Simulation summary

TiRhP (P-62m) by r2SCAN (remark: doubtful) -> electrical resistivity at 300 K 152 uOhm cm
Ir2PdZn4 (I4/mmm) by r2SCAN -> electrical resistivity at 300 K 7 uOhm cm
Sr$_2$CaAu (P4mm, no. 99) by PBEsol -> electrical resistivity at 300 K 20 uOhm cm
Sc$_2$Ru$_3$Al (Cmmm, no. 65) by PBEsol -> electrical resistivity at 300 K 15 uOhm cm
Rh$_3$IrAl$_4$ (P4/mmm, no. 123) by r2SCAN -> electrical resistivity at 300 K 5 uOhm cm
NbRhPtPd (I$\bar{4}$m2, no. 119) by r2SCAN -> electrical resistivity at 300 K 21 uOhm cm
ZrRu$_3$C (Pm$\bar{3}$m, no. 221) by PBEsol -> electrical resistivity at 300 K 10 uOhm cm
LaZn$_2$P$_2$ (I4/mmm, no. 139) by r2SCAN -> electrical resistivity at 300 K 42 uOhm cm
YSc$_3$C$_2$Te$_2$ (P3m1, no. 156) by PBEsol -> electrical resistivity at 300 K 47 uOhm cm
Y$_3$RuAu$_2$ (P4/mmm, no. 123) by r2SCAN -> electrical resistivity at 300 K 18 uOhm cm
Sc$_3$PtZn$_3$Si$_2$ (P$\bar{6}$2m, no. 189) by PBEsol -> electrical resistivity at 300 K 38 uOhm cm
TiPd$_6$In (P4/mmm, no. 123) by PBEsol -> electrical resistivity at 300 K 17 uOhm cm
Ge$_3$C (P3m1, no. 156), -0.8% biaxial strain in the (10-10) plane by PBEsol -> electrical resistivity at 300 K 52 uOhm cm
MoRuP (P$\bar{6}$2m, no. 189) by PBEsol (remark: doubtful) -> electrical resistivity at 300 K 112 uOhm cm
Hf$_2$V$_2$N$_3$ (I4/mmm, no. 139) by PBEsol -> electrical resistivity at 300 K 33 uOhm cm
Ti$_3$CuAl$_2$ (P2/m, no. 10) by PBEsol -> electrical resistivity at 300 K 33 uOhm cm